r²SCAN+rVV10//rev-vdW-DF2 run on the reaction WOF4* + Si(CH3)3* → WOF3* + SiF(CH3)3* on W(110) (remark: the same calculation in rev-vdW-DF2 missed its lab check; the path may rise further; a lower minimum lies just before the saddle; only an estimate, as no saddle converged; further bonds break past the saddle) finished: activation barrier from the separately adsorbed reactants = 1.24 eV
r²SCAN+rVV10//rev-vdW-DF2 run on reaction Hf(N(CH3)2)3Cp(NH)* + H* → Hf(N(CH3)2)2Cp(NH)* + HN(CH3)2* on Hf/N-terminated HfN(100) (remark: the same calculation in rev-vdW-DF2 missed its lab check; a much lower path may exist; only an estimate, as no saddle converged) finished: activation barrier from the separately adsorbed reactants = 2.06 eV
r²SCAN+rVV10//rev-vdW-DF2 run on reaction NH3* + O* → NH2* + OH* on Ir(111) precovered with 6.8 CN per nm², 1.03 nm² cell (remark: the same calculation in rev-vdW-DF2 missed its lab check on clean surfaces' barriers; the layer rearranges into a higher form than its reference, and a lower one may exist; the search may have missed a lower arrangement of the layer) finished: activation barrier from the separately adsorbed reactants = 1.50 eV, reverse activation barrier from the separately adsorbed products = 0.69 eV, energy of the transition state less that on the clean surface, both relative to the gas = 0.51 eV
r²SCAN+rVV10//rev-vdW-DF2 run on Si2H6* + Cl* → SiH3SiH2* + HCl* at the Si-terminated (110) facet of Mo3Si with 8.9 Cl per nm² already preadsorbed, 1.35 nm² cell (remark: the same calculation in rev-vdW-DF2 missed its lab check on clean surfaces' barriers; an adsorbed state may be short-lived; the layer rearranges into a higher form than its reference, and a lower one may exist; the barrier may be too high, as the path starts above the reactants' lowest state; the surface itself rearranges) finished: activation barrier from the separately adsorbed reactants = 1.85 eV
optB88-vdW//rev-vdW-DF2 run on CH3NC(CH3)NCH2* + O* → CH3NC(CH3)NCH* + OH* step on the (111) surface of Cu (remark: the same calculation in rev-vdW-DF2 missed its lab check) finished: activation barrier from the separately adsorbed reactants = 0.82 eV
optB88-vdW//rev-vdW-DF2 run on the reaction CH2CCH(CH2)O* + O* → CH2CH(O)CCH* + OH* on Rh(100) (remark: the same calculation in rev-vdW-DF2 missed its lab check; a lower path, on which other bonds change too, may exist) finished: activation barrier from the separately adsorbed reactants = 1.12 eV
optB88-vdW//rev-vdW-DF2 run on the reaction Co(iPr-amd)* + H* → Co* + HiPr-amd* on Co/Si-terminated CoSi2(110), HiPr-amd: N,N'-diisopropylacetamidine, iPr-amd: N,N'-diisopropylacetamidinate (remark: the same calculation in rev-vdW-DF2 missed its lab check) finished: activation barrier from the separately adsorbed reactants = 1.07 eV
RPBE//rev-vdW-DF2 run on reaction MoH2Cp2* + H* → MoH2(Cp)* + CpH* on Mo(321) precovered with 10.8 H per nm², 1.67 nm² cell (remark: an adsorbate's ring lies on the surface, and has nearly left its metal; a lower path, on which other bonds change too, may exist; only an estimate, as no saddle converged) finished: activation barrier from the separately adsorbed reactants = 1.66 eV
RPBE//rev-vdW-DF2 run on reaction Ti(CH3)Cl3* + H* → Ti(CH3)Cl2* + HCl* on Al-terminated γ-TiAl(110) precovered with 8.8 H per nm², 1.37 nm² cell (remark: only an estimate, as no saddle converged) finished: activation barrier from the separately adsorbed reactants = 1.93 eV, energy of the transition state less that on the clean surface, both relative to the gas = -0.12 eV
r²SCAN+rVV10//rev-vdW-DF2 run on reaction Ni(CH2CHCH2)(Cp)* + H* → Ni(Cp)* + CH3CHCH2* on Ni/Si-terminated NiSi(111) precovered with 2.6 H per nm², 1.16 nm² cell (remark: the same calculation in rev-vdW-DF2 missed its lab check on clean surfaces' barriers; the layer rearranges into a higher form than its reference, and a lower one may exist; the path may rise further; only an estimate, as no saddle converged) finished: activation barrier from the separately adsorbed reactants = 0.63 eV
r²SCAN+rVV10//rev-vdW-DF2 run on the reaction TiI4* + Al* → TiI3* + AlI* on Al-terminated Al3Ti(110) precovered with 17.1 Al per nm², 1.4 nm² cell (remark: the same calculation in rev-vdW-DF2 missed its lab check on clean surfaces' barriers; an adsorbed state may be short-lived; it may split as it lands; the surface itself rearranges; the layer rearranges into a higher form than its reference, and a lower one may exist; only an estimate, as no saddle converged) finished: activation barrier from the separately adsorbed reactants = 0.13 eV
optB88-vdW//rev-vdW-DF2 run on the reaction Ti(CH3)Cl3* + H* → Ti(CH3)Cl2* + HCl* on Si-terminated C49-TiSi2(021) (axes a < c < b) (remark: the same calculation in rev-vdW-DF2 missed its lab check; an adsorbed state has a lower form, perhaps behind a barrier; only an estimate, as no saddle converged) finished: activation barrier from the separately adsorbed reactants = 1.04 eV
r²SCAN+rVV10//rev-vdW-DF2 run on reaction Ru(dmbd)(CO)3* + O* → Ru(CH3C(CH2)C(CH2)CH2)(CO)3* + OH* on Ru(10-15), dmbd: 2,3-dimethylbutadiene (remark: the same calculation in rev-vdW-DF2 missed its lab check) finished: activation barrier from the separately adsorbed reactants = 1.72 eV
rev-vdW-DF2 run on elementary step RhH(PF3)2* + H* → Rh(PF3)2* + H2* on Al/Rh-terminated RhAl(110) (remark: this method missed its lab check; only an estimate, as no saddle converged) finished: activation barrier from the separately adsorbed reactants = 0.34 eV
rev-vdW-DF2 run on reaction Cu(acac)2* + H* → Cu(acac)* + Hacac* on Al-terminated θ-CuAl2(001) precovered with 16.4 H per nm², 1.83 nm² cell, Hacac: acetylacetone (enol), acac: acetylacetonate (remark: this method missed its lab check on clean surfaces' barriers; the surface itself rearranges; the layer rearranges into a higher form than its reference, and a lower one may exist; may include a further rebuilding of the surface; only an estimate, as no saddle converged; further bonds break past the saddle) finished: activation barrier from the separately adsorbed reactants = 1.95 eV
optB88-vdW//rev-vdW-DF2 run on reaction of adsorbed AlH2 with adsorbed CuCl to form adsorbed AlH2Cl and an adsorbed copper atom on Al/Cu-terminated η2-CuAl(001), with cell axes ordered b < c < a (remark: the same calculation in rev-vdW-DF2 missed its lab check; the saddle is only one stage's, and another may be higher; DFT didn't follow the whole path) finished: activation barrier from the separately adsorbed reactants = 0.40 eV
optB88-vdW//rev-vdW-DF2 run on reaction Zr(CH3O)(MeCp)2(CH3)* + H* → Zr(CH3O)(MeCp)(CH3)* + MeCpH* on Al-terminated D023-ZrAl3(110), MeCpH: 1-methylcyclopentadiene (remark: the same calculation in rev-vdW-DF2 missed its lab check; the path may rise further; only an estimate, as no saddle converged) finished: activation barrier from the separately adsorbed reactants = 1.61 eV
RPBE//rev-vdW-DF2 run on MoCl4* + SiCl3* → MoCl3* + SiCl4* over the Mo/Si-terminated (110) surface of the tetragonal polymorph of MoSi2 finished: activation barrier from the separately adsorbed reactants = 1.05 eV
RPBE//rev-vdW-DF2 run on Langmuir–Hinshelwood reaction of TaNI3* with H* yielding TaNI2* and HI* on N-terminated epsilon-TaN(10-11) (remark: the barrier may be too low, as DFT didn't follow the whole path; the saddle is mainly another motion than the bond's breaking) finished: activation barrier from the separately adsorbed reactants = 2.54 eV
RPBE//rev-vdW-DF2 run on the reaction Ni(tmeda)Cl* + Al(CH3)2Cl2* → Ni(tmeda)(CH3)Cl* + Al(CH3)Cl2* on Al-terminated Ni2Al3(10-11), tmeda: tetramethylethylenediamine (remark: the barrier may be far too high, as the path may not begin at the reactant's lowest pose; further bonds break past the saddle) finished: activation barrier from the separately adsorbed reactants = 2.24 eV
RPBE//rev-vdW-DF2 run on the reaction NiCl2* + Zn* → NiCl* + ZnCl* on Ni(111) (remark: close to its periodic image, so may depend on the cell's size) finished: activation barrier from the separately adsorbed reactants = 0.41 eV
optB88-vdW//rev-vdW-DF2 run on the reaction Ti(N(CH3)2)4* + H* → Ti(N(CH3)2)3* + HN(CH3)2* on Si/Ti-terminated Ti5Si3(0001) (remark: the same calculation in rev-vdW-DF2 missed its lab check; the program warned about an electronic state; an H atom lies under the surface at this top, so a lower path may exist; a much lower path may exist; only an estimate, as no saddle converged) finished: activation barrier from the separately adsorbed reactants = 2.02 eV